{"formula": "alpha-Si3N4", "sg": "P31c", "case": "interstitial B", "xc": "r²SCAN", "remark": "the guest may have taken a host atom's site", "nearest-neighbour B–N distance, charge state +1 [Å]": 1.49}